Crystal & Case & Method & Remark & I$_{IR}$ per cell (E ⊥ surface) [km/mol] \\
\hline
α-cristobalite SiO2(101) with 4.9 single silanols per nm² & band of the O-H stretch of OH bonded to Hf (the 2nd highest in wavenumber of 3 such; one mode per cell) at the reacting site before the step Hf-O-H* + HfCl4 → Hf-O-HfCl3* + HCl (earlier: HfCl4 binds at O-H and loses Cl as HCl, then H2O replaces the grafted group's Cl with OH, releasing HCl (three times)), 1.6 nm² cell & r2SCAN+rVV10 & not checked against measurements & 0.3 \\
otherwise H-terminated Si(110) & band of the bend of H bonded to two Si (one mode per cell) at the reacting site after the step SiH2Cl* → SiH* + HCl(g) (at two bonded surface atoms (Si-SiH2Cl and Si-H)), 1.3 nm² cell & GGA-PBEsol & not checked against measurements; the product may have lower forms & 1.7 \\